With rev-vdW-DF2, we obtain for Cu(hfac)(cod) adsorbed on Al/Cu-terminated θ-CuAl2(101) (cod: 1,5-cyclooctadiene, hfac: hexafluoroacetylacetonate) a shortest Cu-Al distance (adsorbate Cu, surface Al) of 2.46 Å, a shortest adsorbate-surface Cu-Cu bond length of 2.58 Å, a shortest O-Al distance (adsorbate O, surface Al) of 1.77 Å, a shortest C-Cu distance (adsorbate C, surface Cu) of 2.13 Å, a shortest F-Al distance (adsorbate F, surface Al) of 2.29 Å and a longest Cu–C bond in the adsorbed species of 2.30 Å.